* Ag2SbTe2Se (Cmc21), (110) surface, 12.4 Å film: r2SCAN+rVV10 vacuum work function 5.27 eV
* (001)-oriented tetragonal Cu4MnTe4 surface (I-42m), 17.7 Å slab: PBEsol vacuum work function 4.56 eV